r2SCANh run on trigonal calcium magnesium nitride [P-3m1] finished: volume per atom = 13.0 Å³/atom
r2SCAN meta-GGA run on monoclinic H3AsO4 [P21] finished: enthalpy of formation = -1.08 eV per atom [experiment: H3AsO4 (phase not stated): formation enthalpy = -906.3 kJ/mol (298 K)]
r2SCAN meta-GGA run on orthorhombic intermetallic Th2Pd2Sn [Immm] finished: volume per atom = 23.8 Å³/atom
DFT (PBE) run on tetragonal intermetallic Mn3Co4Sn [P4/mmm] finished: calculated band gap = 0.00 eV
r2SCAN meta-GGA run on monoclinic strontium calcium nitride Sr2Ca3N6 [C2/m] finished: crystal density = 3.15 g/cm³, formation energy with respect to competing phases = 87 meV atom⁻¹, energy of cohesion = 4.19 eV per atom, DOS at the Fermi level = 0.33 per eV per atom
r2SCAN meta-GGA run on tetragonal magnesium ruthenium antimonide MgRu2Sb [I4/mmm] finished: enthalpy of formation = -0.20 eV per atom
r2SCAN meta-GGA run on orthorhombic gadolinium bismuth gold oxide Gd4BiAuO4 [Cmmm] finished: calculated smallest direct band-gap energy E_g,dir = 0.79 eV
HSE06 hybrid DFT run on hexagonal lanthanum beryllium scandium sulfide La3BeScS7 [P63] finished: enthalpy of formation = -2.13 eV per atom
r2SCAN+U+rVV10 run on rhombohedral lutetium fluoride [R-3c] finished: crystal density = 5.95 g/cm³ [experiment: LuF3 (Pnma): density = 8.44 g/cm³]
r2SCAN+rVV10 run on rhombohedral lanthanum vanadium iodide LaVI6 [R3] finished: total magnetic moment per atom = 0.25 Bohr magnetons per atom
r2SCAN meta-GGA run on trigonal rubidium indium iodide Rb5In4I9 [P-3m1] finished: crystal density = 3.96 g/cm³, formation energy with respect to competing phases = 28 meV atom⁻¹, energy of cohesion = 2.54 eV per atom
r2SCAN+rVV10 run on monoclinic CaBe(OH)4 [Cc] finished: enthalpy of formation = -1.91 eV per atom